compound; method; net moment [μB/atom]; experiment
full-Heusler ScCo2Sn; HSE03; 0.74; saturation moment per atom = 0.255 μB (at 4.2 or 5 K)